First-principles data

orthorhombic Cs2NbO2N (Pnma) / r²SCAN+rVV10 / net magnetic moment μ 0.00 μ_B/atom